| formula | space group | system | functional | remark | result |
|---|---|---|---|---|---|
| diffusion of the Si self-interstitial along the coincidence interface of tetragonal MoSi2(110) with Ti-terminated TiN(111) | - | matched at 4:9 surface cells, rotated by 0.1°, TiN strained by 0.9% and 0.6% | r2SCAN meta-GGA | this method missed its lab check; an idealized interface; may depend on the cell's width | migration barrier in the easiest direction minus the bulk's, plus the segregation energy -0.96 eV |
| amorphous oxide of Ga and Zn in the atomic ratio 1:2 | - | O atom (neighbours Ga at 1.83 Å (which has 4 O), Ga at 1.95 Å (5 O), Zn at 2.14 Å (4 O), Zn at 2.37 Å (5 O); 2.97 Å from the defect) at an O vacancy (charge +2; the missing O was bonded to 2 Ga and 1 Zn; nearest metals Zn at 2.8 Å, Ga at 2.9 Å, Ga at 3.0 Å, Zn at 3.0 Å and Ga at 3.3 Å), 1 eV broadening, energy scale calibrated to ZnO's measured peak | r²SCAN with a full core hole | such values missed their lab check; a learned potential made the glass; includes a lasting rearrangement of the glass | photon energy at which the O K-edge absorption cross section first reaches 0.25 Mb 532.35 eV; centre of gravity of the oxygen K-edge X-ray absorption spectrum over 528–548 eV 538.49 eV; energy of the 1st of 3 peaks in the oxygen K-edge X-ray absorption spectrum 534.7 eV; photon energy of O K-edge absorption peak 2 of 3 541.8 eV; photon energy at the 3rd of 3 O K-edge absorption maxima 544.0 eV |
| alpha-Al$_2$O$_3$ | R$\bar{3}$c, No. 167 | substitutional ruthenium impurity at the aluminum site (Ru$_\text{Al}$), charge 0, spin 1/2, about C3 symmetry, nucleus: Al with 6 O at 1.85 to 1.97 Å, 2.81 Å from the atom with the most spin, mean of 3 alike | DD-PBE0 on HSE06 geometries | the isotropic part lacks core polarization | isotropic hyperfine parameter a for ²⁷Al 4.52 MHz; ²⁷Al anisotropic hyperfine constant b (A∥ = a + 2b) 0.79 MHz |
| a bilayer of GaSe-type In2SSe (S-In-In-Se from the bottom) in AbbA BaaB stacking | - | sites lettered from the bottom, anions in capitals | r²SCAN+rVV10 | not checked against measurements | electrostatic potential of the top vacuum region relative to the bottom one 304.3 mV; electron transfer between the layers (positive when the upper layer gains electrons) 1.05 ×10¹² cm⁻² |
| m-HfO$_2$ | - | defect pair of a substitutional titanium impurity at the hafnium site and a substitutional tin impurity at the hafnium site (Ti$_\text{Hf}$–Sn$_\text{Hf}$), charge -1, spin 1/2, about C1 symmetry, nucleus: Ti with 7 O at 2.02 to 2.28 Å, part of the defect and with the most spin | r²SCAN on HSE06 geometries | transition-metal guests' couplings missed their lab check; the orbital term is left out, and may be large; in a test radical the isotropic part was over 25% off the all-electron value | ⁴⁷Ti anisotropic hyperfine coupling b (A∥ = a + 2b) -15.3 MHz |
| orthorhombic ZrSi$_2$ | Cmcm, No. 63 | substitutional vanadium impurity at the zirconium site | RPBE on r²SCAN geometries | not checked against measurements | heat of solution of vanadium (references: bulk V and bulk Zr) 1.81 eV |
| F-doped amorphous Ga-Zn-O (one F_O, Ga:Zn = 2:1) | - | at an O site originally bonded to Ga at 1.83 Å, Ga at 1.84 Å, Zn at 2.02 Å | HISS | a learned potential made the glass; not checked against measurements; one site in one model | (+1/-1) level's depth below the conduction band minimum -0.40 eV |
| pristine GaAs(001) c(4×4)β | - | reaction SbH3(g) → SbH2* + H* (dissociative adsorption) at the two atoms of one dimer (bare As and bare As), the dimer is the middle one of its block, 1.28 nm² cell | HSE06-D3(BJ)//r²SCAN+rVV10 | r2SCAN+rVV10 missed its lab check on barriers | surface reaction barrier from the adsorbed reactant, E$_{act}$ 1.45 eV; saddle-point energy relative to the separated reactants 0.92 eV; max(E$_j$ − E$_i$) over all states i and later states j of the reaction path 1.45 eV |
| additional He atom in a-TaN | - | mean over cells, without zero-point energy | r2SCAN meta-GGA | not checked against measurements; a learned potential made the glass | E$_{sol}$ at the most favorable site per atom, from gaseous He 0.70 eV |
| HfZrO$_4$ | Pc, No. 7 | defect pair of a substitutional nitrogen impurity at the oxygen site and a substitutional gallium impurity at the hafnium site (N$_\text{O}$–Ga$_\text{Hf}$), polar orthorhombic phase, Hf and Zr in alternate (001) planes, charge +1, spin 1/2, on the O site with 2 Hf and 1 Zr at a mean 2.11 Å, about C1 symmetry, nucleus: Hf with 7 O at 2.08 to 2.30 Å, 3.07 Å from the atom with the most spin | HSE06 hybrid DFT | - | atomic spin population (Voronoi partitioning) 0.008 electrons; N$_s$↑ − N$_s$↓ in the atom's PAW sphere 0.001 electrons; p-orbital spin population in the atom's PAW sphere 0.001 electrons; atomic d spin population ρ$_d$ (PAW sphere) 0.007 electrons |
| Ge(001)-(2×1) with all other surface sites capped by H | - | reaction CH2CH(CH3)2* → H* + CH2C(CH3)2(g) (β-hydride elimination; the group's β H atom goes to the Ge atom that bore the alkyl) at the two atoms of one dimer (Ge-CH2CH(CH3)2 and Ge-H), 2.56 nm² cell | HSE06-D3(BJ)//r²SCAN+rVV10 with a ωB97M-V cluster correction | not checked against measurements | net reaction energy to the desorbed, separated products 1.44 eV; ΔE$_{rxn}$ (adsorbed products, before desorption) 1.12 eV; desorption energy of the volatile product 0.33 eV |
| amorphous oxide of Ga and Zn in the atomic ratio 1:5 | - | O atom (bonded to 1 Ga and 3 Zn; to 1 Ga and 2 Zn without the defect; 3.00 Å from the defect) at an O vacancy holding two H (charge 0; as two H on metals; the missing O was bonded to 4 Zn; nearest metals Zn at 1.6 Å, Zn at 2.1 Å, Zn at 2.1 Å, Zn at 2.7 Å and Zn at 3.5 Å) | r2SCAN meta-GGA | not checked against measurements; a learned potential made the glass; includes a lasting rearrangement of the glass; with the core hole its sign may differ | initial-state oxygen 1s core-electron binding energy minus its mean value in the film without defects -0.03 eV; initial-state O 1s core-level shift (CLS) from the same atom's binding energy in the pristine structure 0.34 eV |